1L H-WTe₂ on polar 1L CuInP₂S₆, √3×√3 on 1×1 cells, rotated by 30°, the polar layer strained to fit
functional: r2SCAN+rVV10
remark: not checked against measurements
ε_biax(CuInP₂S₆ layer): 0.76 %
absolute electrostatic potential step across an isolated CuInP₂S₆ layer on this lattice: 0.488 V
biaxial strain of the H-WTe2 layer: 0.00 %